delafossite CuGaO2 in R-3m, Mn substituting for Cu, 7.69% Mn by r2SCAN+rVV10 => net μ_spin per cell 4.074 Bohr magnetons, max. atomic spin moment ms 3.626 Bohr magnetons
orthorhombic Mn3AlB4 (manganese aluminum boride) in Pmmm, neutral point defect Al(B) (3-fold site), 32-atom cell by DFT (r2SCAN) (remark: doubtful: the cell may not be fully relaxed) => net μ_spin per cell 15.57 Bohr magnetons, max. atomic spin moment ms 2.031 Bohr magnetons
monoclinic Al7N2As5 in Cm, point defect Si(As) (site 3 of 3), 1 in 10 by SCAN+rVV10 (remark: doubtful) => net μ_spin per cell 0.251 Bohr magnetons, max. atomic spin moment ms 0.037 Bohr magnetons
trigonal CsMnBiCl6 (cesium manganese bismuth chloride) in P312, neutral point defect Cl(i), 27-atom cell by TASK => net μ_spin per cell 14 Bohr magnetons, max. atomic spin moment ms 4.632 Bohr magnetons
orthorhombic ScIn2N3 (scandium indium nitride) in Immm, neutral point defect V(In), 30-atom cell by DFT (PBEsol) (remark: doubtful: the moment doesn't fit the electron count, so bands are partly filled on this k-mesh) => net μ_spin per cell 0.668 Bohr magnetons, max. atomic spin moment ms 0.075 Bohr magnetons
cubic Np-Al compound NpAl3 in Pm-3m, neutral point defect V(Np), 32-atom cell by DFT (r2SCAN) (remark: doubtful: the moment doesn't fit the electron count, so bands are partly filled on this k-mesh) => net μ_spin per cell 2.558 Bohr magnetons, max. atomic spin moment ms 3.826 Bohr magnetons
rhombohedral Rb2ScInCl6 (rubidium scandium indium chloride) in R-3, neutral point defect H(i), 30-atom cell by r2SCAN+D3(BJ)-ATM => net μ_spin per cell 1 Bohr magnetons
trigonal BiTe (bismuth telluride) in P-3m1, point defect Sr(Bi) (site 3 of 3), 1 in 18 by r2SCAN+D3(BJ) (remark: doubtful: the moment doesn't fit the electron count, so bands are partly filled on this k-mesh) => net μ_spin per cell 0.778 Bohr magnetons, max. atomic spin moment ms 0.090 Bohr magnetons
Ba4P2S in I41/amd, neutral Ba vacancy, 28-atom cell by DFT (r2SCAN) => net μ_spin per cell 2 Bohr magnetons
monoclinic Mn3TeO8 in P2, neutral point defect O(i), 24-atom cell by hybrid DFT (HSE06) => net μ_spin per cell 22 Bohr magnetons, max. atomic spin moment ms 3.509 Bohr magnetons
rhombohedral Mn2Cr3AlSe8 (manganese chromium aluminum selenide) in R-3m, neutral point defect Al(Cr), 28-atom cell by DFT (r2SCAN) => net μ_spin per cell 35 Bohr magnetons, max. atomic spin moment ms 4.378 Bohr magnetons
rhombohedral Bi2FeAlO6 (bismuth iron aluminum oxide) in R-3, neutral point defect Al(Fe), 40-atom cell by r2SCAN+rVV10 (remark: not the ground state) => net μ_spin per cell 15 Bohr magnetons, max. atomic spin moment ms 4.048 Bohr magnetons
HfFe2Ge in Fm-3m, neutral Fe vacancy, 32-atom cell by DFT (PBEsol) (remark: doubtful) => net μ_spin per cell 0.213 Bohr magnetons, max. atomic spin moment ms 0.055 Bohr magnetons
rhombohedral CdZnTe2 (cadmium zinc telluride) in R3m, point defect In(Zn), 1 in 7 by r2SCAN0 (remark: doubtful) => net μ_spin per cell 1 Bohr magnetons
trigonal GaAlTeSe in P3m1, neutral point defect Se(Ga) (next to 1 Al and 3 Te), 48-atom cell by rVV10 (remark: doubtful: the moment doesn't fit the electron count, so bands are partly filled on this k-mesh) => net μ_spin per cell 0.599 Bohr magnetons, max. atomic spin moment ms 0.126 Bohr magnetons
monoclinic Ba2P7I in P2_1/m, neutral point defect V(Ba) (next to 1 I and 10 P), 40-atom cell by DFT (PBEsol) (remark: doubtful) => net μ_spin per cell 0.492 Bohr magnetons, max. atomic spin moment ms 0.070 Bohr magnetons